HSEsol predicts that Ru₃TaGe₂ [#123] (+1.6% uniaxial strain along [001]) has an average DOS within approximately ±0.2 eV of the Fermi level of 0.392 states/eV per atom and a tension-positive uniaxial stress of 4.252 GPa.

DFT-LDA gives Al₂NiMg [#63] an average DOS within approximately ±0.2 eV of the Fermi level of 0.346 states/eV per atom.

rev-vdW-DF2 predicts that InRu₂Nb [#225] has an average DOS within approximately ±0.2 eV of the Fermi level of 0.113 states/eV per atom.

r2SCAN meta-GGA gives GaAgPtPd [#139] (+1% biaxial strain in the (001) plane) an average DOS within approximately ±0.2 eV of the Fermi level of 0.274 states/eV per atom, a total energy per atom referenced to zero strain of 1.555 meV atom⁻¹ and a half-trace of the in-plane stress tensor (compression negative) of 1.511 GPa.

r2SCAN+D3(BJ) predicts that WTaS2Se2 [P-6m2] has an average DOS within approximately ±0.2 eV of the Fermi level of 0.409 states/eV per atom.

r2SCAN meta-GGA gives AlCuPt₂ [#47] an average DOS within approximately ±0.2 eV of the Fermi level of 0.223 states/eV per atom, a mean carrier speed at the Fermi energy of 8.927 10⁵ m/s, a G_H of 81.35 GPa, a Young's modulus E in the Hill approximation of 217.0 GPa, a Poisson's ratio from the Hill-averaged bulk and shear moduli of 0.333 and a longitudinal wave speed c_L in a polycrystal of 4.738 km s⁻¹.

rVV10 predicts that Al₂PtSr [#166] has an average DOS within approximately ±0.2 eV of the Fermi level of 0.727 states/eV per atom and a mean carrier speed at the Fermi energy of 4.136 10⁵ m/s.

DFT (PBEsol) gives MoRuNb₂ [#47] an average DOS within approximately ±0.2 eV of the Fermi level of 0.754 states/eV per atom, a mean carrier speed at the Fermi energy of 4.136 10⁵ m/s, a G_H of 94.53 GPa, a Young's modulus E in the Hill approximation of 251.2 GPa, a Poisson's ratio from the Hill-averaged bulk and shear moduli of 0.328 and a longitudinal wave speed c_L in a polycrystal of 6.066 km s⁻¹.

DFT (PBEsol) predicts that NiHfSc [#129] has an average DOS within approximately ±0.2 eV of the Fermi level of 0.912 states/eV per atom, a G_H of 37.83 GPa, a Young's modulus E in the Hill approximation of 100.8 GPa, a second-order elastic constant C11 of 150.9 GPa, a second-order elastic constant C12 of 60.00 GPa and a second-order elastic constant C13 of 79.58 GPa.

optPBE-vdW gives TaTiV2N4 [Pmm2] an average DOS within approximately ±0.2 eV of the Fermi level of 0.583 states/eV per atom.

AM05 predicts that NbCr2 [Fd-3m] (on the lattice of VCr2) has an average DOS within approximately ±0.2 eV of the Fermi level of 1.121 states/eV per atom and a largest on-site spin moment of 0.000 μ_B.

rev-vdW-DF2 predicts that CuMoHf₂ [#123] has an average DOS within approximately ±0.2 eV of the Fermi level of 0.868 states/eV per atom and a mean carrier speed at the Fermi energy of 3.971 10⁵ m/s.

optB86b-vdW predicts that Lu4NO3 [Pm-3m] has an average DOS within approximately ±0.2 eV of the Fermi level of 0.283 states/eV per atom.

HSE06 hybrid DFT predicts that purple gold (AuAl₂) (+2.4% biaxial strain in the (001) plane) has an average DOS within approximately ±0.2 eV of the Fermi level of 0.266 states/eV per atom, a mean carrier speed at the Fermi energy of 12.06 10⁵ m/s, a total energy per atom referenced to zero strain of 6.746 meV atom⁻¹ and a half-trace of the in-plane stress tensor (compression negative) of 3.001 GPa.

rev-vdW-DF2 gives Ga₂PN [#123] (-2.4% biaxial strain in the (001) plane) an average DOS within approximately ±0.2 eV of the Fermi level of 0.403 states/eV per atom, a mean carrier speed at the Fermi energy of 5.530 10⁵ m/s, a total energy per atom referenced to zero strain of 14.58 meV atom⁻¹ and a half-trace of the in-plane stress tensor (compression negative) of -7.362 GPa.

r2SCAN meta-GGA predicts that AlLa₃ [#139] has an average DOS within approximately ±0.2 eV of the Fermi level of 1.282 states/eV per atom, a mean carrier speed at the Fermi energy of 3.633 10⁵ m/s, a polarization-averaged intraband plasma energy of 4.384 eV, an unscreened plasma energy in the basal plane of 4.494 eV, a bulk resistivity × MFP, directional mean of 10.97 10⁻¹⁶ Ω m² and an ab-plane ρ × λ of 10.54 10⁻¹⁶ Ω m².